Simulation summary

MACE-MPA-0 (machine-learned potential) run on BIn3NP3 (space group Cm, no. 8) finished: incompressibility = 66 GPa